formula; space group; theory; K-site bond length averaged over the 12 nearest neighbours [angstrom]
KHSe; No. 9; DFT (PBEsol); 3.747